Computed values

| compound | system | theory | remark | result |
|---|---|---|---|---|
| InGaZnO4 (amorphous, low density, 5.53 g/cm³) | Ga atom (with a share of the trapped electrons; neighbours O at 1.88, 1.91 and 1.93 Å; nearest metal In at 2.62 Å; 3.0 Å from the defect) at interstitial H (charge -1; as a hydroxyl; nearest metals Ga at 2.6 Å, Ga at 2.7 Å, Zn at 2.8 Å, In at 2.9 Å and In at 3.0 Å) | LAK on r²SCAN geometries | such values missed their lab check; a learned potential made the glass; metals trap two of the electrons, and in HSE06 such forms are almost never as stable as charge +1; includes a lasting rearrangement of the glass | quadrupole coupling C_Q of ⁷¹Ga 26.1 MHz; field-gradient asymmetry η 0.35 |
| amorphous Ga2O3 | Ga atom (bonded to 6 O at 1.88 to 2.27 Å), defect-free, quenched sample 1 | HSE06 on r²SCAN geometries | such values missed their lab check; a learned potential made the glass | quadrupole coupling C_Q of ⁷¹Ga 24.6 MHz |
| amorphous In-Ga mixed oxide with a molar In-to-Ga ratio of 1:1 | Ga atom (bonded to 5 O at 1.88 to 2.09 Å) (the lower in coupling of 2 such), defect-free, melt-quenched sample 1 | HSE06 on r²SCAN geometries | such values missed their lab check; a learned potential made the glass | quadrupole coupling C_Q of ⁷¹Ga -19.8 MHz |
| amorphous In-Ga-Zn oxide (In:Ga:Zn = 1:3:2) | Ga atom (bonded to 4 O; 3.74 Å from the defect) at an O vacancy (charge 0; the missing O was bonded to 2 In, 1 Ga and 1 Zn; nearest metals In at 1.4 Å, Ga at 1.6 Å, In at 2.5 Å, Zn at 2.6 Å and Ga at 3.7 Å) | HSE06 on r²SCAN geometries | such values missed their lab check; a learned potential made the glass | quadrupole coupling C_Q of ⁷¹Ga -21.1 MHz |
| amorphous Ga-Zn mixed oxide with a molar Ga-to-Zn ratio of 5:1 | Ga atom (bonded to 5 O; 3.60 Å from the defect) at interstitial H (charge -1; as H on metal; nearest metals Ga at 1.6 Å, Ga at 2.4 Å, Ga at 2.9 Å, Ga at 3.0 Å and Zn at 3.1 Å) | LAK on r²SCAN geometries | such values missed their lab check; a learned potential made the glass; usually not the lowest form at this charge | quadrupole coupling C_Q of ⁷¹Ga 13.2 MHz |
| In-Ga-Zn oxide (amorphous, 2:1:1 metal atomic ratio) | Ga atom (bonded to 5 O; to 4 O without the defect; 3.49 Å from the defect) at interstitial H (charge -1; as H on metal; nearest metals Zn at 1.6 Å, In at 1.8 Å, In at 3.2 Å, In at 3.4 Å and Ga at 3.5 Å) | LAK on r²SCAN geometries | such values missed their lab check; a learned potential made the glass; usually not the lowest form at this charge; includes a lasting rearrangement of the glass | quadrupole coupling C_Q of ⁷¹Ga 15.8 MHz |